DFT results

According to a mean-field microkinetic model on rev-vdW-DF2 (worse than guessing on published processes), thermal ALD of ruthenium films on the (0001) surface of ruthenium by successive exposures to [Ru(η4-C4H6)(η6-C6H5Et)], NH3 and H2 (doses: 10 Pa for 2 s then 100 Pa for 10 s then 100 Pa for 10 s, with 5 s purges, PhEt: ethylbenzene) (remark: this model missed its lab check; the precursor already loosens a ligand as it lands; the model has no sink for the precursor's carbon, so any that stays limits growth; no growth of Ru, with solid C favoured; that may be false, as this functional puts deposition too far uphill) has a net GPC (Ru, 200 °C) of 0.00 atoms/nm².